{"formula": "H-transfer step from adsorbed CoH(PF3)3 to the Co(0001) surface, CoH(PF3)3* → Co(PF3)3* + H*", "xc": "rev-vdW-DF2", "length of the breaking Co-H bond in the transition state [angstrom]": 2.24, "TS imaginary mode frequency with a frozen slab (absolute value) [cm⁻¹]": 32, "q_Bader(ads) at the TS [e]": -0.62, "ΔZPE‡ (forward) [eV]": -0.02}